Computed values

r2SCAN run on tetragonal titanium nickel silicide (Ti2NiSi2) [P4/mbm], keeping the Ti2IrSi2 lattice finished: mean distance to the closest neighbouring atom = 2.450 Å, average Ni-site bond length (4 nearest neighbors) = 2.365 Å
r2SCAN run on orthorhombic Ca4ZnCu5In2 intermetallic [Amm2], keeping the Ca4ZnCu5Al2 lattice finished: mean distance to the closest neighbouring atom = 2.743 Å, average In-site bond length (6 nearest neighbors) = 2.703 Å
PBEsol run on tetragonal Ir2AgCuAl2 intermetallic [P4mm], keeping the Ir2NiCuAl2 lattice finished: mean distance to the closest neighbouring atom = 2.521 Å, average Ag-site bond length (14 nearest neighbors) = 2.739 Å
r2SCAN run on tetragonal Mo10B4AsP [I422], +2% strain along [100], no Poisson relaxation finished: mean distance to the closest neighbouring atom = 2.298 Å, minimum first-shell distance around As = 2.606 Å, longest As–neighbour distance in the first coordination sphere = 2.793 Å